1. Au2AgCu2Ga2 (space group C2/m): PET-OMAD-S (machine-learned potential) lowest Γ-point phonon frequency excluding acoustic modes (imaginary reported as negative) 66.53 1/cm
2. GaCoMgO4 (space group Imma): MACE-MPA-0 (machine-learned potential) lowest Γ-point phonon frequency excluding acoustic modes (imaginary reported as negative) 166.4 1/cm
3. rhombohedral MoLu6O12 (space group R-3): PET-OMat-S (machine-learned potential) lowest Γ-point phonon frequency excluding acoustic modes (imaginary reported as negative) 83.11 1/cm
4. Nb7Ti (space group I4/mmm): PET-OMat-S (machine-learned potential) lowest Γ-point phonon frequency excluding acoustic modes (imaginary reported as negative) 96.16 1/cm
5. NiPt2CoMn2 (space group P4mm): GGA-PBEsol (remark: not the ground state) lowest Γ-point phonon frequency excluding acoustic modes (imaginary reported as negative) 65.99 1/cm
6. AlInSb2 (space group R3m): rev-vdW-DF2 lowest Γ-point phonon frequency excluding acoustic modes (imaginary reported as negative) 39.05 1/cm
7. CaAs4 (space group P2_1/c): PET-OMAD-S+D3(BJ) (machine-learned potential) lowest Γ-point phonon frequency excluding acoustic modes (imaginary reported as negative) 32.28 1/cm
8. Ce2N2Cl5 (space group Cmmm): SevenNet-0 (machine-learned potential) lowest Γ-point phonon frequency excluding acoustic modes (imaginary reported as negative) 37.61 1/cm